crystal & symmetry & case & method & calculated electronic band gap [eV] & lab value \\
\hline
wurtzite ZnS & P63mc & - & GW (G0W0 from PBE) & 3.4 & band gap = 3.91 eV (2H, 2 K, gap at Gamma) \\
rutile GeO2 & P42/mnm & +1.6% uniaxial strain along [100], other dimensions held & HSE06@PBE & 2.8 & unstrained GeO2 (rutile, P42/mnm): band gap = 4.6 eV \\